sodium aluminum selenide NaAlSe2 in C2, #5, +2.4% strain applied along the [010] axis by MACE-MPA-0 (machine-learned potential) => energy relative to the unstrained structure 1.360 meV per atom, uniaxial stress (tension positive) 0.491 GPa
Ca2SnGeSe4 in P2/m, #10, -1.5% equibiaxial strain in (001) by DFT (r2SCAN) => energy relative to the unstrained structure 3.237 meV per atom, average of the two in-plane principal stresses (tension taken as positive) -1.358 GPa
half-Heusler TaFeSb, +2.4% biaxial (111) strain at constant perpendicular cell length by DFT (r2SCAN) => energy relative to the unstrained structure 24.98 meV per atom, average of the two in-plane principal stresses (tension taken as positive) 9.198 GPa
stannite silver zinc tin sulfide, +1% biaxial (110) strain at constant perpendicular cell length by vdW-DF3-opt1 => energy relative to the unstrained structure 1.270 meV per atom, average of the two in-plane principal stresses (tension taken as positive) 1.443 GPa
ordered Ge0.4Sn0.6 in R3m, #160, +1.5% equibiaxial strain in (0001) by PET-OMAD-S (machine-learned potential) => energy relative to the unstrained structure 3.875 meV per atom, average of the two in-plane principal stresses (tension taken as positive) 1.366 GPa
bismuth niobate (BiNbO4) in C2/c, #15, +1% equibiaxial strain in (001) by DFT (PBEsol) => energy relative to the unstrained structure 1.398 meV per atom, average of the two in-plane principal stresses (tension taken as positive) 1.641 GPa
Ga4N3As in P3m1, #156, +1.5% equibiaxial strain in (10-10) by SevenNet-l3i5 (machine-learned potential) => energy relative to the unstrained structure 3.028 meV per atom, average of the two in-plane principal stresses (tension taken as positive) 2.304 GPa
In2Ga2As3Sb in P3m1, #156, -0.5% equibiaxial strain in (0001) by rev-vdW-DF2 => energy relative to the unstrained structure 0.509 meV per atom, average of the two in-plane principal stresses (tension taken as positive) -0.556 GPa
InGa4P3Sb2 in R3m, #160, +3% equibiaxial strain in (0001) by DFT (PBEsol) => energy relative to the unstrained structure 17.92 meV per atom, average of the two in-plane principal stresses (tension taken as positive) 3.721 GPa
ordered Sc0.25Al0.75N in P3m1, #156, +1% biaxial (0001) strain at constant perpendicular cell length by DFT (PBEsol) => energy relative to the unstrained structure 2.905 meV per atom, average of the two in-plane principal stresses (tension taken as positive) 4.208 GPa
ordered Mg0.75Zn0.25Se in Amm2, #38, +2% equibiaxial strain in (010) by DFT (PBEsol) => energy relative to the unstrained structure 4.699 meV per atom, average of the two in-plane principal stresses (tension taken as positive) 1.420 GPa
orthorhombic ZnSiN2 in Pna21, -1% biaxial strain in the (001) plane by MACE-MPA-0 (machine-learned potential) => energy relative to the unstrained structure 2.978 meV per atom, average of the two in-plane principal stresses (tension taken as positive) -4.571 GPa
In5Al2P4As3 in R3m, #160, +2.4% equibiaxial strain in (0001) by DFT (PBEsol) => energy relative to the unstrained structure 11.88 meV per atom, average of the two in-plane principal stresses (tension taken as positive) 3.065 GPa
Ag3VTe4 in P-43m, -2% biaxial strain in the (110) plane by DFT (r2SCAN) => energy relative to the unstrained structure 2.555 meV per atom, average of the two in-plane principal stresses (tension taken as positive) -0.624 GPa
Cu2HgBrCl2I in P1, #1, +1.6% biaxial (001) strain at constant perpendicular cell length by GFN1-xTB (tight binding) => energy relative to the unstrained structure 1.864 meV per atom, average of the two in-plane principal stresses (tension taken as positive) 0.637 GPa
AlN in Fm-3m, -0.5% biaxial strain in the (111) plane by N12 => energy relative to the unstrained structure 1.002 meV per atom, average of the two in-plane principal stresses (tension taken as positive) -3.840 GPa